DFT results

- β-silicon nitride in P6<sub>3</sub>/m, #176, N vacancy complexed with B on the Si site (V<sub>N</sub>–B<sub>Si</sub>), N site with Si coordination number 3 and average bond distance 1.73 Å, supercell moment 0 μB for charge +2, 1 μB for charge +1: HISS + one-dimensional multiphonon theory with HSE06 coupling (remark: one charge is never the lowest (negative U); from an extrapolated curve; other routes probably dominate; such values missed their lab check badly, and real capture can be far faster) direct multiphonon electron capture cross-section at 300 K, charge state +2 2.7e-21 cm²
- anatase titanium dioxide, Zn on the Ti site (Zn<sub>Ti</sub>), spin-polarized, total moment 1 μB at charge state -1 and 0 μB at charge state -2: DD-r²SCAN + one-dimensional multiphonon theory with HSE06 coupling (remark: one charge is never the lowest (negative U); other routes probably dominate; such values missed their lab check badly, and real capture can be far faster) direct multiphonon electron capture cross-section at 300 K, charge state -1 1e-21 cm²
- hexagonal La2O3 in P-3m1, Ni on La's site, net spin 2 μB at charge -1 and 1 μB at charge -2, in a metastable form at charge -1: DD-r²SCAN + one-dimensional multiphonon theory with HSE06 coupling (remark: it has rearranged away from the named sites; such values missed their lab check badly, and real capture can be far faster) direct multiphonon electron capture cross-section at 300 K, charge state -1 3.9e-18 cm²
- zinc-blende ZnS in F-43m, #216, Au on the Zn site (Au<sub>Zn</sub>), spin-polarized, total moment 1 μB at charge state 0 and 0 μB at charge state -1: HSE06 + one-dimensional multiphonon theory (remark: from an extrapolated curve; other routes probably dominate; such values missed their lab check badly, and real capture can be far faster) direct NMP hole capture cross section, 300 K, charge state -1 1.2e-19 cm², direct NMP hole capture cross section, 150 K, charge state -1 1.8e-21 cm², direct NMP hole capture cross section, 450 K, charge state -1 2.5e-18 cm², direct multiphonon rate coefficient for hole capture at T = 300 K into the defect with initial charge q = -1 1.3e-12 cm³/s, thermal activation energy of σ<sub>p</sub> near 300 K, hole capture by the defect in charge state -1 0.19 eV
- 4H-silicon carbide, C vacancy complexed with F on the C site (V<sub>C</sub>–F<sub>C</sub>), C h site and C k site, spin polarization 1 μB at q=+2, 0 μB at q=+1, metastable atomic arrangement at q=+2: r²SCAN + one-dimensional multiphonon theory with HSE06 coupling (remark: it has rearranged away from the named sites; such values missed their lab check badly, and real capture can be far faster) direct NMP hole capture cross section, 300 K, charge state +1 2.6e-17 cm²
- ZrSiO4 in I41/amd, vacancy of Si, net spin 1 μB at charge -1 and 0 μB at charge -2, in a metastable form at charge -1: HSE06 + one-dimensional multiphonon theory (remark: one charge is never the lowest (negative U); from an extrapolated curve; other routes probably dominate; depends on where the coupling is taken; such values missed their lab check badly, and real capture can be far faster) direct NMP hole capture cross section, 300 K, charge state -2 2.5e-16 cm², direct NMP hole capture cross section, 150 K, charge state -2 1.9e-16 cm², direct NMP hole capture cross section, 450 K, charge state -2 5e-16 cm², direct multiphonon rate coefficient for hole capture at T = 300 K into the defect with initial charge q = -2 1.5e-09 cm³/s, thermal activation energy of σ<sub>p</sub> near 300 K, hole capture by the defect in charge state -2 0.03 eV
- monoclinic HfO2 in P21/c, Si on Hf's site next to interstitial H, net spin 0 μB at charge +1 and 1 μB at charge 0: HSE06 + one-dimensional multiphonon theory (remark: one charge is never the lowest (negative U); one vibration describes it poorly; from an extrapolated curve; other routes probably dominate; such values missed their lab check badly, and real capture can be far faster) direct multiphonon electron capture cross-section at 300 K, charge state +1 5.7e-18 cm², direct multiphonon electron capture cross-section at 150 K, charge state +1 8.8e-20 cm², direct multiphonon electron capture cross-section at 450 K, charge state +1 4.9e-17 cm², direct multiphonon electron capture coefficient at 300 K for the defect in charge state +1 5.3e-11 cm³/s, activation energy of the electron capture cross-section near 300 K, charge state +1 0.16 eV
- zinc oxide, Ni on the Zn site (Ni<sub>Zn</sub>), spin-polarized, total moment 3 μB at charge state +1 and 2 μB at charge state 0: HISS + one-dimensional multiphonon theory with HSE06 coupling (remark: such values missed their lab check badly, and real capture can be far faster) direct NMP hole capture cross section, 300 K, charge state 0 3.9e-15 cm²
- beta-gallium oxide in C2/m, #12, H interstitial defect complexed with the Ga vacancy (H<sub>i</sub>–V<sub>Ga</sub>), Ga sublattice position coordinated by 4 O atoms, mean separation 1.84 Å, total spin magnetization 1 μB (charge state -1), 0 μB (charge state -2), metastable state of the -2 defect: HISS + one-dimensional multiphonon theory with HSE06 coupling (remark: such values missed their lab check badly, and real capture can be far faster) direct multiphonon electron capture cross-section at 300 K, charge state -1 1.2e-19 cm²
- wurtzite AlN in P63mc, interstitial Al, net spin 0 μB at charge +3 and 1 μB at charge +2, in a metastable form at charge +2: HSE06 + one-dimensional multiphonon theory (remark: one charge is never the lowest (negative U); one vibration describes it poorly; from an extrapolated curve; near or past the s-wave limit, so it only shows fast capture; such values missed their lab check badly, and real capture can be far faster) direct multiphonon electron capture cross-section at 300 K, charge state +3 6.6e-13 cm², direct multiphonon electron capture cross-section at 150 K, charge state +3 1.1e-12 cm², direct multiphonon electron capture cross-section at 450 K, charge state +3 5.1e-13 cm², direct multiphonon electron capture coefficient at 300 K for the defect in charge state +3 1.4e-05 cm³/s, activation energy of the electron capture cross-section near 300 K, charge state +3 -0.02 eV
- c-indium oxide, Ru on the In site (Ru<sub>In</sub>), In site with O coordination number 6 and average bond distance 2.18 Å, supercell moment 2 μB for charge +1, 1 μB for charge 0: HSE06 + one-dimensional multiphonon theory (remark: the carrier changes its orbital on the way; a real capture probably passes through an excited state; other routes probably dominate; such values missed their lab check badly, and real capture can be far faster) direct multiphonon electron capture cross-section at 300 K, charge state +1 5.4e-19 cm², direct multiphonon electron capture cross-section at 150 K, charge state +1 2.1e-19 cm², direct multiphonon electron capture cross-section at 450 K, charge state +1 9.8e-19 cm², direct multiphonon electron capture coefficient at 300 K for the defect in charge state +1 1.4e-11 cm³/s, activation energy of the electron capture cross-section near 300 K, charge state +1 0.04 eV
- gallium arsenide, Ga vacancy complexed with Be on the Ga site (V<sub>Ga</sub>–Be<sub>Ga</sub>), net spin moment: 3 μB for charge -1, 2 μB for charge -2, metastable defect configuration for charge -1: HSE06 + one-dimensional multiphonon theory (remark: the spin is unsure; the pair isn't bound at some charges; from an extrapolated curve; near or past the s-wave limit, so it only shows fast capture; such values missed their lab check badly, and real capture can be far faster) direct NMP hole capture cross section, 300 K, charge state -2 3.8e-14 cm², direct NMP hole capture cross section, 450 K, charge state -2 6.7e-14 cm², direct multiphonon rate coefficient for hole capture at T = 300 K into the defect with initial charge q = -2 5.9e-07 cm³/s, thermal activation energy of σ<sub>p</sub> near 300 K, hole capture by the defect in charge state -2 0.04 eV
- silicon, N interstitial defect complexed with substitutional As (N<sub>i</sub>–As<sub>Si</sub>), spin-polarized, total moment 0 μB at charge state +2 and 1 μB at charge state +1: DD-r²SCAN + one-dimensional multiphonon theory with HSE06 coupling (remark: one charge is never the lowest (negative U); the pair isn't bound at some charges; such values missed their lab check badly, and real capture can be far faster) direct NMP hole capture cross section, 300 K, charge state +1 8.7e-17 cm²
- alpha-alumina in R-3c, #167, Te on the O site (Te<sub>O</sub>), net spin moment: 1 μB for charge +3, 0 μB for charge +2, metastable defect configuration for charge +3: HSE06 + one-dimensional multiphonon theory (remark: one charge is never the lowest (negative U); the repulsion is overstated; depends on where the coupling is taken; such values missed their lab check badly, and real capture can be far faster) direct NMP hole capture cross section, 300 K, charge state +2 6.2e-22 cm², direct NMP hole capture cross section, 150 K, charge state +2 1e-23 cm², direct NMP hole capture cross section, 450 K, charge state +2 5.7e-21 cm², direct multiphonon rate coefficient for hole capture at T = 300 K into the defect with initial charge q = +2 5e-15 cm³/s, thermal activation energy of σ<sub>p</sub> near 300 K, hole capture by the defect in charge state +2 0.15 eV
- HfZrO4 in Pc, Y on Zr's site next to interstitial H, net spin 1 μB at charge +1 and 0 μB at charge 0, in a metastable form at charge 0: HSE06 + one-dimensional multiphonon theory (remark: the same atoms are lower as another defect; the host also self-traps holes; from an extrapolated curve; such values missed their lab check badly, and real capture can be far faster) direct NMP hole capture cross section, 300 K, charge state 0 3.5e-15 cm², direct NMP hole capture cross section, 150 K, charge state 0 2.3e-15 cm², direct NMP hole capture cross section, 450 K, charge state 0 4.5e-15 cm², direct multiphonon rate coefficient for hole capture at T = 300 K into the defect with initial charge q = 0 2.6e-08 cm³/s, thermal activation energy of σ<sub>p</sub> near 300 K, hole capture by the defect in charge state 0 0.02 eV
- low quartz (silica), H interstitial defect complexed with Sn on the Si site (H<sub>i</sub>–Sn<sub>Si</sub>), spin-polarized, total moment 1 μB at charge state 0 and 0 μB at charge state -1: HSE06 + one-dimensional multiphonon theory (remark: it has rearranged away from the named sites; the carrier changes its orbital on the way; depends on where the coupling is taken; such values missed their lab check badly, and real capture can be far faster) direct multiphonon electron capture cross-section at 300 K, charge state 0 2.2e-21 cm², direct multiphonon electron capture cross-section at 150 K, charge state 0 1.1e-21 cm², direct multiphonon electron capture cross-section at 450 K, charge state 0 5.6e-21 cm², direct multiphonon electron capture coefficient at 300 K for the defect in charge state 0 3.7e-14 cm³/s, activation energy of the electron capture cross-section near 300 K, charge state 0 0.04 eV
- monoclinic ZrO2 in P21/c, Mn on Zr's site, net spin 4 μB at charge -1 and 5 μB at charge -2: HSE06 + one-dimensional multiphonon theory (remark: such values missed their lab check badly, and real capture can be far faster) direct multiphonon electron capture cross-section at 300 K, charge state -1 4e-19 cm², direct multiphonon electron capture cross-section at 150 K, charge state -1 5.6e-20 cm², direct multiphonon electron capture cross-section at 450 K, charge state -1 1.3e-18 cm², direct multiphonon electron capture coefficient at 300 K for the defect in charge state -1 2.7e-12 cm³/s, activation energy of the electron capture cross-section near 300 K, charge state -1 0.08 eV
- MgO in Fm-3m, vacancy of O, net spin 1 μB at charge +1 and 0 μB at charge 0: HISS + one-dimensional multiphonon theory with HSE06 coupling (remark: other routes probably dominate; such values missed their lab check badly, and real capture can be far faster) direct multiphonon electron capture cross-section at 300 K, charge state +1 5.3e-19 cm²
- gallium nitride, H interstitial defect complexed with Mn on the Ga site (H<sub>i</sub>–Mn<sub>Ga</sub>), spin-polarized, total moment 4 μB at charge state +1 and 5 μB at charge state 0: DD-r²SCAN + one-dimensional multiphonon theory with HSE06 coupling (remark: other routes probably dominate; such values missed their lab check badly, and real capture can be far faster) direct multiphonon electron capture cross-section at 300 K, charge state +1 3.7e-22 cm²
- IGZO in P2/m, #10, In vacancy complexed with Si on the Ga site (V<sub>In</sub>–Si<sub>Ga</sub>), cations ordered, In site, first shell of 6 O with mean distance 2.19 Å, m<sub>tot</sub> = 2 μB at q = +2 and 1 μB at q = +1: HISS + one-dimensional multiphonon theory with HSE06 coupling (remark: the same atoms are lower as another defect; other routes probably dominate; such values missed their lab check badly, and real capture can be far faster) direct multiphonon electron capture cross-section at 300 K, charge state +2 5.4e-20 cm²
- rutile germanium dioxide in P4<sub>2</sub>/mnm, #136, N on the O site (N<sub>O</sub>), net spin moment: 1 μB for charge +4, 0 μB for charge +3, metastable defect configuration for charge +3: HSE06 + one-dimensional multiphonon theory (remark: it has rearranged away from the named sites; the same atoms are lower as another defect; one charge is never the lowest (negative U); the repulsion is overstated; such values missed their lab check badly, and real capture can be far faster) direct NMP hole capture cross section, 300 K, charge state +3 2.5e-24 cm², direct NMP hole capture cross section, 450 K, charge state +3 7.9e-23 cm², direct multiphonon rate coefficient for hole capture at T = 300 K into the defect with initial charge q = +3 2.6e-17 cm³/s, thermal activation energy of σ<sub>p</sub> near 300 K, hole capture by the defect in charge state +3 0.24 eV
- cubic yttrium oxide in Ia-3, #206, N on the O site (N<sub>O</sub>), spin-polarized, total moment 1 μB at charge state 0 and 0 μB at charge state -1: r²SCAN + one-dimensional multiphonon theory with HSE06 coupling (remark: the host also self-traps holes; other routes probably dominate; such values missed their lab check badly, and real capture can be far faster) direct NMP hole capture cross section, 300 K, charge state -1 3.5e-16 cm²
- rutile SnO2 in P42/mnm, vacancy of O, net spin 1 μB at charge +1 and 0 μB at charge 0: r²SCAN + one-dimensional multiphonon theory with HSE06 coupling (remark: other routes probably dominate; such values missed their lab check badly, and real capture can be far faster) direct NMP hole capture cross section, 300 K, charge state 0 2.8e-22 cm²
- zircon-type hafnium silicate, Mn on the Hf site (Mn<sub>Hf</sub>), spin-polarized, total moment 5 μB at charge state +2 and 4 μB at charge state +1: DD-r²SCAN + one-dimensional multiphonon theory with HSE06 coupling (remark: the spin is unsure; one vibration describes it poorly; the carrier changes its orbital on the way; from an extrapolated curve; such values missed their lab check badly, and real capture can be far faster) direct NMP hole capture cross section, 300 K, charge state +1 4.5e-20 cm²
- rhombohedral perovskite lanthanum aluminate, Mg on the Al site (Mg<sub>Al</sub>), spin-polarized, total moment 1 μB at charge state 0 and 0 μB at charge state -1: DD-r²SCAN + one-dimensional multiphonon theory with HSE06 coupling (remark: from an extrapolated curve; other routes probably dominate; such values missed their lab check badly, and real capture can be far faster) direct NMP hole capture cross section, 300 K, charge state -1 6.5e-15 cm²
- zinc-blende InP in F-43m, Pd on In's site, net spin 2 μB at charge -1 and 1 μB at charge -2: HISS + one-dimensional multiphonon theory with HSE06 coupling (remark: the spin is unsure; from an extrapolated curve; other routes probably dominate; such values missed their lab check badly, and real capture can be far faster) direct multiphonon electron capture cross-section at 300 K, charge state -1 2.3e-20 cm²